DFT results

CdBa₄O₅ (I4/m, No. 87) by HSE06 => average electron effective mass 0.40 m_e
α-cristobalite silica (P4₁2₁2, No. 92), shear strain of +1.5% between the [001] and [110] directions by PBEsol => average electron effective mass 0.54 m_e; vs lab value: SiO2 (amorphous): electron mass = 0.5 m_e (film, tunnelling effective mass, thermally grown thin oxide, Fowler-Nordheim tunnelling)
hexagonal perovskite barium nickelate, (0001) biaxial strain, ε = -2% by r2SCAN => average electron effective mass 1.36 m_e
Ca2WSeO8 (P2/c), +2.25% uniaxial strain along [100] by PBEsol => average electron effective mass 1.04 m_e
C₉H₈ClNO₃ (P1̄, No. 2), at 3 GPa by TASK => average electron effective mass 3.77 m_e
SnClI (Pnma, No. 62) by optB88-vdW => average electron effective mass 0.47 m_e
hafnon (hafnium silicate), ε_[001] = -1%, uniaxial by PBEsol (remark: doubtful: two programs disagree under PBEsol) => average electron effective mass 3.02 m_e
ZrSiC₂ (P3m1, No. 156), (0001) biaxial strain, ε = +1.5% by r2SCAN => average electron effective mass 0.35 m_e